Computed values

Q: What does DD-PBE0 on HSE06 geometries give for Lu on Hf's site next to Ta on Hf's site in monoclinic HfO2 (P21/c) (charge -1, spin 1/2, about C1 symmetry, nucleus: Hf with 7 O at 2.04 to 2.24 Å, 3.41 Å from the atom with the most spin) (remark: hardly checked against measurements for such a metal; the isotropic part lacks core polarization)?
A: The isotropic hyperfine coupling constant of ¹⁷⁷Hf is 21.3 MHz and the axial part (A∥ − A$_{iso}$)/2 of the ¹⁷⁷Hf hyperfine tensor is -0.39 MHz.